DFT results

Calculations on wurtzite-type GaN with scandium substituted on 33.3% of the cation sites ((0001) film, biaxial strain ε = +1%, one quasi-random cation arrangement in a Ga32Sc16N48 cell) with r2SCAN+rVV10 yield an average QTAIM atomic charge of Ga of 1.64 e, an average QTAIM atomic charge of Sc of 1.90 e and an average QTAIM atomic charge of N of -1.73 e.